Simulation summary

At the DFT-r2SCAN level, MgAgAlSe₃ (Cc, No. 9) shows a me* of 0.18 m_e. According to r2SCAN+D4, LuAlH₆ (R-3m, No. 166) has a me* of 0.29 m_e. At the optPBE-vdW level, C₆H₁₆O₄P₂ (P-1, No. 2) shows a me* of 1.13 m_e. According to DFT-r2SCAN, Al₂Se₃S₂ (Cm, No. 8) (-1% uniaxial strain along [010]) has a me* of 0.65 m_e. According to DFT-PBEsol, Ca₃V₂O₈ (tricalcium divanadate) (C2/m, No. 12) (-1.5% uniaxial strain along [010]) has a me* of 1.89 m_e. At the HSE06+D3 level, C₂H₄S₂ (Pna2₁, No. 33) (+1.5% shear strain between [010] and [100]) (remark: doubtful: the cell may not be fully relaxed) shows a me* of 2.41 m_e. According to r2SCAN-L, ordered Sn₀.₁₂₅Ge₀.₁₂₅Si₀.₇₅ (I-4, No. 82) (-1.2% biaxial strain in the (100) plane) has a me* of 0.28 m_e. At the HSE06+D3 level, HfTi₂SnS₈ (P3m1, No. 156) (at 2 GPa) shows a me* of 0.86 m_e.